| Formula | Symmetry | Case | Functional | Result |
|---|---|---|---|---|
| GaMoO3 | R3c, rhombohedral | - | r2SCAN+U | density 6.46 g/cm3; formation energy with respect to competing phases 67 meV per atom |
| SrAc2O4 | R-3m, rhombohedral | - | r2SCAN meta-GGA | density 7.85 g/cm3; formation energy with respect to competing phases 52 meV per atom; E_coh per atom 6.26 eV atom⁻¹ |
| K2PtSbAs | Amm2, orthorhombic | treated as non-magnetic | r2SCAN meta-GGA | density 5.09 g/cm3; E_coh per atom 3.15 eV atom⁻¹ |
| LuZrNi2Sn2 | R3m, rhombohedral | - | r2SCAN meta-GGA | density 8.65 g/cm3; formation energy with respect to competing phases 26 meV per atom; E_coh per atom 4.99 eV atom⁻¹; Fermi-level density of states 0.54 per eV per atom |